DFT results

Crystal  Space group  System  Theory  Calculated band gap [eV]  experiment
Ga2S3  Cmc21  sheet, 1 layer  HISS  3.42  bulk Ga2S3 (Cc): band gap 3.4 eV
Ti$_{3}$Pt$_{3}$Ge$_{2}$Si  P$\bar{6}$2m  -  r2SCAN-L  0.00  -
half-Heusler LuPtSb  -  -  HLE17  0.00  -
Cr$_{2}$TeO$_{6}$  -  (001)-oriented slab, ca. 9 Å thick, outermost oxygen exchanged for selenium  HSE06  0.00  -
CaNiSiGe$_{2}$  I4mm  (100) surface plane, 4.2-Å-thick slab  HSE06  0.00  -
Ba$_{4}$Cu$_{3}$  C2/m  -  PBEsol  0.00  -
SrCuNiP2  I-4m2  (100) surface, 12.0 Å film  LDA  0.00  -
Ta$_{3}$Cr  -  (110)-oriented slab, ca. 9 Å thick, outermost chromium exchanged for molybdenum  optPBE-vdW  0.00  -